Simulation summary

Formula  Symmetry  Case  Functional  Remark  Result  experimental value
MgPb3S2Se2  R-3m  (10-10) surface plane, d_slab = 5.9 Å  HSE06  -  surface energy per unit area 0.38 J/m²  -
AuMg3Pd2Sc3  P-62m  -  PBEsol  -  heat of formation -0.59 eV/atom  -
MgMn2Cl6  C2/m  sheet, 1 layer  HSE06  not the ground state  computed E_gap 4.80 eV  -
As2Ir2Sr  I4/mmm  Al incorporated on the As sublattice (AlAs), 1/10 substitution  r²SCAN  -  a 4.088 Å; c 11.87 Å; average distance from the impurity site to the 4 nearest atoms 2.450 Å; relative change in volume per atom -1.573 %  -
CuMgSb  Cmc2_1  Bi incorporated on the Sb sublattice (BiSb), 1/8 substitution  r2SCAN+SOC  -  D(E) averaged from about 0.4 eV below to about 0.4 eV above EF 0.126 states/eV per atom  -
NaBaAgSnS4  I-4  neutral Sn vacancy, 32-atom cell, from the pure elements  PBEsol  -  E_f 4.91 eV  -
BaGa4Pt2Rh  R-3m  -  HSE06  -  D(E) averaged from about 0.4 eV below to about 0.4 eV above EF 0.342 states/eV per atom  -
ordered Mg0.5Hg0.25Zn0.25S  P3m1  neutral F in an interstitial position (F_i), 32-atom host supercell  HSE06  -  computed maximum gap around the Fermi energy 2.337 eV; computed E_LUMO − E_HOMO 0.000 eV  -
magnesium orthosilicate  Cmc2_1  Cu incorporated on the Si sublattice (CuSi), 1/6 substitution  PBEsol+DMFT  -  largest long-lived d-shell local moment in the paramagnetic state 0.483 μ_B; maximum short-time (τ = 0) d-shell moment 1.009 μ_B  -
CdTe  Pbca  (010) surface, 4.6 Å film  WC  -  electron affinity 3.28 eV  CdTe (F-43m): electron affinity 4.5 eV (300 K)
BiNbTi6  Amm2  -  vdW-DF3-opt2  -  cell volume per atom 17.7 Å^3/atom  -
SrTa2O6  P-31m  (11-20) surface, 10.6 Å film  TM  -  electron affinity 3.30 eV  -
GaRhZr4  I422  (100) surface plane, d_slab = 6.6 Å  PET-OMat-S (machine-learned potential)  -  surface energy per unit area 1.67 J/m²  -
IrLa4Ru  Cmmm  (100) surface plane, d_slab = 14.1 Å  MACE-MPA-0 (machine-learned potential)  -  surface energy per unit area 0.56 J/m²  -
ordered Sr0.5Ca0.5BiO3  R3  -  HSE06  -  heat of formation -1.82 eV/atom  -
NiPt2  I4/mmm  -  PBEsol+DMFT  -  largest long-lived d-shell local moment in the paramagnetic state 0.372 μ_B; maximum short-time (τ = 0) d-shell moment 1.066 μ_B; quasiparticle mass enhancement 1.455  -
Ni3Sr2  P-3m1  -  PBEsol+SOC  -  D(E) averaged from about 0.2 eV below to about 0.2 eV above EF 0.893 states/eV per atom  -
ordered In0.6Ga0.4P0.8Sb0.2  R3m  (11-20) surface plane, d_slab = 4.1 Å  N12-SX  -  computed minimum vertical band gap 2.454 eV  -
Ba2LaO6Ta  R-3  Bi incorporated on the Ba sublattice (BiBa), 1/6 substitution  r2SCAN+rVV10  -  computed maximum gap around the Fermi energy 1.907 eV; computed E_LUMO − E_HOMO 0.969 eV  -
Al4CoCuNi2  P4mm  neutral Ni-on-Al antisite defect (NiAl) (next to 6 Al, 4 Cu and 4 Ni), 32-atom host supercell  r²SCAN  -  D(E) averaged from about 0.4 eV below to about 0.4 eV above EF 0.396 states/eV per atom; spin polarization around the Fermi energy 4.82 %; max. atomic spin moment ms 0.747 μ_B  -
MnFe2PdNi2  P4/mmm  (110) surface, 3.7 Å film  PBEsol+DMFT  -  largest long-lived d-shell local moment in the paramagnetic state 3.970 μ_B; maximum short-time (τ = 0) d-shell moment 4.046 μ_B  -
MoNb4Ta2W5  Cm  -  PBEsol  -  D(E) averaged from about 0.4 eV below to about 0.4 eV above EF 0.706 states/eV per atom; alloy formation enthalpy from the P2/m parent compounds TaNb2Mo3 and TaNb2W3 -0.686 meV/atom  -
In5AlAs4Sb2  P1  -  r2SCANh  -  computed maximum gap around the Fermi energy 0.489 eV; computed E_LUMO − E_HOMO 0.489 eV  -
Mg2VO3  Immm  S substituting for O (site 2 of 2), 1 in 18  PBEsol+DMFT  -  largest long-lived d-shell local moment in the paramagnetic state 2.911 μ_B; maximum short-time (τ = 0) d-shell moment 2.985 μ_B  -
GaB3N3P  P3m1  -  PBEsol  -  directionally averaged hole effective mass (harmonic mean) 0.355 m0; isotropic shear modulus μ (Hill approximation) 163.8 GPa; E_Hill 398.8 GPa; second-order elastic constant C11 431.6 GPa; second-order elastic constant C12 136.5 GPa  -
Al2Co2Ni3  C2/m  (100) surface plane, d_slab = 7.5 Å  HISS  doubtful  work function Φ 3.84 eV  -
LaPtAu3  Imm2  -  r²SCAN  -  D(E) averaged from about 0.4 eV below to about 0.4 eV above EF 0.386 states/eV per atom; isotropic shear modulus μ (Hill approximation) 14.14 GPa; E_Hill 40.75 GPa; highest Gamma-point phonon wavenumber of the calculated cell 181.2 1/cm; polycrystalline Poisson's ratio ν (Hill average) 0.441; polycrystalline longitudinal sound velocity 3.039 km s⁻¹  -
α-NiMoO4  C2/m  Pt substituting for Mo (site 1 of 2), 1 in 4  r2SCAN+rVV10  -  net μ_spin per cell 8 μ_B; max. atomic spin moment ms 1.646 μ_B  -
As2InRbZn  C2/m  -  HSE06  -  cell volume per atom 29.6 Å^3/atom  -
Ba5GaZn4  P4/mmm  (110) surface plane, d_slab = 11.3 Å  HSE12s  -  D(E) averaged from about 0.2 eV below to about 0.2 eV above EF 0.760 states/eV per atom  -
ordered GaSb0.875P0.125  P3m1  -  r²SCAN  -  alloy formation enthalpy from the P63mc parent compounds GaP and GaSb 24.86 meV/atom  -
beta-arsenic tritelluride  -  B incorporated on the Te sublattice (BTe) (6-fold site), 1/21 substitution  r2SCAN+D3(BJ)  doubtful: a label or description may not fit the structure that was computed  average distance from the impurity site to the 6 nearest atoms 2.584 Å  -